Computed values

[r2SCAN+rVV10] C8H10N4NiO6S2 [P-1]: average electron effective mass = 18.00 m_0
[r2SCAN+rVV10] RbGa3Cl8 [C2/m]: ⟨V_Bader⟩(Rb) = 28.9 Å^3, ⟨V_Bader⟩(Ga) = 15.8 Å^3, ⟨V_Bader⟩(Cl) = 32.8 Å^3
[r2SCAN+rVV10] C25H32F6NO2PRu [P1]: electron effective mass m_n* (density of states) = 4.6 m_0, conduction band effective density of states N_c at 300 K = 2.5e+20 per cm³, energy separation between the two lowest conduction bands = 0.21 eV, valence-band hole effective mass = 32 m_0, hole density-of-states effective mass = 16 m_0, valence-band effective DOS at 300 K = 1.7e+21 per cm³
[r2SCAN+U] Ni₃Sb(PO₄)₄ [Pm, #6]: calculated band gap with SOC = 0.00 eV
[r2SCAN+SOC] K2CaCdSb2 [P-4m2]: hole-band spin splitting = 0.00 meV, energy separation of the spin-split conduction bands = 0.00 meV, conduction-band spin-splitting coefficient α = 0.22 eV Å
[r2SCAN+rVV10] Co₃RhSe₈ [C2/m, #12]: average volume per atom = 18.2 Å³ per atom
[r2SCAN+rVV10 shifted to the HSE06 gap] C14H15BrO3 [P21]: energy at which direct absorption first reaches 1 per micrometre = 4.18 eV, calculated onset energy in excess of the band gap E_g = 0.01 eV, energy at which direct absorption first reaches 10 per micrometre = 4.52 eV, direct absorption coefficient at 589 nm = 0.00 per μm, limiting efficiency of a 0.5-micrometre-thick solar cell based on the direct absorption spectrum = 0.0 %
[r2SCAN+rVV10 shifted to the HSE06 gap] C₁₂H₁₂N₂ [P-1, #2]: energy at which direct absorption first reaches 1 per micrometre = 4.07 eV, calculated onset energy in excess of the band gap E_g = 0.12 eV, energy at which direct absorption first reaches 10 per micrometre = 4.12 eV, direct absorption coefficient at 589 nm = 0.00 per μm, limiting efficiency of a 0.5-micrometre-thick solar cell based on the direct absorption spectrum = 0.0 %
[DFT-r2SCAN] ZrTaCr [Imma, #74]: bare conduction-electron plasma energy E_p = 3.36 eV, minimum unscreened plasma energy over polarizations = 3.21 eV, ħω of the lowest plasmon = 9.34 eV, localized surface plasmon resonance quality factor −ε_1/ε_2 at 633 nm = 0.12, opaque-surface solar absorptance α_sol = 39 %, luminous transmittance of a 10 nm thick film = 17 %
[DFT-r2SCAN] YZnGa₅ [P4/mmm, #123]: Zn–Ga nearest-neighbor distance = 2.60 angstrom, shortest Ga–Ga distance = 2.70 angstrom, Y–Ga nearest-neighbor distance = 2.99 angstrom
[r2SCAN+rVV10] Ho5NiSb2 [Pnma] (remark: 4f levels left out): calculated band gap with SOC = 0.00 eV
[DFT-r2SCAN] Mg₃Ga₂S₆ [R3, #146]: bandgap pressure coefficient α_P = 67.3 meV/GPa, calculated ∂E_g/∂(ln V) = -2.83 eV, calculated V(∂E_g^dir/∂V) = -2.85 eV, bulk modulus = 42.1 GPa
[r2SCAN+SOC] YbCN₂ [Pnma, #62]: hole-band spin splitting = 0.00 meV, valence-band spin-splitting coefficient α = 0.00 eV Å, energy separation of the spin-split conduction bands = 0.00 meV, conduction-band spin-splitting coefficient α = 0.00 eV Å
[r2SCAN+rVV10] K₂Cr₂AsSe₆ [C2/m, #12]: ⟨V_Bader⟩(K) = 22.0 Å^3, ⟨V_Bader⟩(Cr) = 10.6 Å^3, ⟨V_Bader⟩(As) = 15.8 Å^3, ⟨V_Bader⟩(Se) = 31.8 Å^3
[r2SCAN+rVV10] AlNb₄Te₈ [R3m, #160]: Al–Te nearest-neighbor distance = 2.63 angstrom, Nb–Te nearest-neighbor distance = 2.71 angstrom
[DFT-r2SCAN] ScHf₂Ag [Pmma, #51]: L* = 79, CIELAB a* = 0.00, CIELAB yellow-blue coordinate b* = 2, colour coordinate C* (CIELAB) = 2